DFT results

1. GaCsGeSe$_3$ in Cmcm, No. 63: r2SCAN+rVV10 closest Ga–Se contact distance 2.37 angstrom, closest Ge–Se contact distance 2.79 angstrom, closest Cs–Se contact distance 3.63 angstrom